SCAN run on HfTi3Si4 in Pmmm finished: average volume per atom = 15.2 Å3/atom
PBE+U run on CaMn₂B₂O₆ in I4/mcm, No. 140 finished: average volume per atom = 12.6 Å3/atom